Q: What does r2SCAN+rVV10 give for rock-salt ThC (space group Fm-3m)?
A: The K_0 is 141 GPa, the modulus of rigidity (G) is 79 GPa and the elastic modulus (E) is 200 GPa.
Measurements on it find a bulk modulus of 109 GPa.

Q: What does r2SCAN meta-GGA give for La2GdYO6 (space group Pm)?
A: The total magnetic moment per atom is 0.00 μ_B/atom.

Q: What does VASP (PBEsol) give for 10^19 cm⁻³ Zn-doped GaSb from growth at 450 °C and anion share 1 (remark: an upper limit)?
A: The log10 of the compensating charge density in cm⁻³ is 12.

Q: What does r2SCAN meta-GGA give for a (1 1 0)-oriented ScCu2 surface (space group I4/mmm, No. 139)?
A: The WF is 3.94 eV.

Task: estimate the DFT (PBEsol) result for the GaIn3As4/AlGa3As2Sb2 heterostructure with a cation-first interface and +0.8% strain in AlGa3As2Sb2.
Answer: absolute value of the barrier strain 0.660 %

Q: What does our DFT code (PBEsol) give for SiO2: α-quartz with 1 O and 3 H added, and 1 Si removed, structure e75e5a?
A: The energy relative to the initial configuration is 1.51 eV.

Q: What does DFT (PBE) give for the (0001) surface of BaAu2 (space group P6/mmm)?
A: The WF is 1.88 eV.

Q: What does r2SCAN+rVV10 give for a (1 1 -2)-oriented thallium(III) chloride surface (space group C2/m, No. 12)?
A: The surface energy γ is 0.18 J/m2.

Q: What does DFT (PBE) give for Ti Σ7(21-30) grain boundary with two Re atoms?
A: The W_sep is 3.75 J/m2, the E_seg is -1.13 eV per solute and the segregation energy for the most loosely bound solute is -1.29 eV.

Task: estimate the r2SCAN meta-GGA result for Pt4SiP7 (space group R3, No. 146).
Answer: mass per unit volume 8.97 g/cc, decomposition energy (negative if stable) 43 meV/atom, crystal binding energy relative to isolated atoms 4.97 eV per atom and electronic DOS g(E_F) 0.27 per eV per atom

Task: estimate the VASP (PBEsol with hybrid band edges) result for 10^18.8 cm⁻³ Be-doped GaAs from growth at 400 °C and anion share 0.6 (remark: in holes, at the solubility limit).
Answer: log10 doping limit (cm⁻³) 19.12

Q: What does r2SCAN meta-GGA give for a (0 1 0)-oriented Ba2RhPt2 surface (space group Cmce, No. 64)?
A: The WF is 2.15 eV.

Task: estimate the r2SCAN+D4 result for a (0 0 1)-oriented scandium oxyiodide surface (space group P4/nmm, No. 129).
Answer: VBM depth below vacuum 6.08 eV

Q: What does r2SCAN meta-GGA give for SrZn2Si2O7 (space group Cmcm, No. 63)?
A: The volume per atom is 13.4 Å^3/atom.

Q: What does our DFT code (LDA, rigid bands) give for H/Ge2/H under 1.5% tensile strain with a sheet hole density of 1.6×10¹³ cm⁻²?
A: The electric-field-induced band gap shift is -8 meV, the applied gate voltage is -1.54 V and the capacitance-equivalent SiO₂ thickness is 1.69 nm.

Q: What does r2SCAN+rVV10 give for a (0 0 1)-oriented Ba2ScAgSi2 surface (space group P-4m2, No. 115)?
A: The WF is 1.88 eV.

Q: What does r2SCAN+rVV10 give for Na2WS4 (space group I-42m, No. 121)?
A: The exfoliation energy is 17.1 meV/Å² and the exfoliation energy excluding the vdW contribution is 8.0 meV/Å².

Task: estimate the r2SCAN+rVV10 result for a (1 1 1)-oriented Lu2Ni2In surface (space group Cmmm, No. 65) (non-spin-polarized).
Answer: surface energy γ 1.55 J/m2

Task: estimate the r2SCAN+D4 result for LiBiO2 (space group C2/c, No. 15).
Answer: E_f -1.64 eV per atom

Q: What does r2SCAN+rVV10 give for Ba3SnO (space group Imma, No. 74)?
A: The E_f is -1.68 eV per atom.

Q: What does evGW0 from r2SCAN give for barium hydroxide (space group P-3m1, No. 164)?
A: The minimum vertical QP gap in eigenvalue-only self-consistent GW with fixed W (evGW0) is 7.06 eV.

Task: estimate the r2SCAN+rVV10 result for AcTe (space group Fm-3m, No. 225).
Answer: E_f -1.77 eV per atom

Q: What does HSE06 with charged-cell correction give for 4H-SiC, doped with 10^19.1 cm⁻³ Al, grown at 2100 °C with anion share 1 and 10^−1 bar of hydrogen, annealed at 1200 °C (remark: hydrogen from H2 or its compound with the anion, whichever gives it the lower chemical potential)?
A: The acceptor level measured from the valence-band edge is 0.213 eV.

Task: estimate the DFT code (r2SCAN) result for WS2:Nb (50% WSe2, [Nb] = 10^19.6 cm⁻³, growth temperature 1050 °C, anion share 0.7) (remark: in holes, at the solubility limit).
Answer: log10 doping limit (cm⁻³) 20.93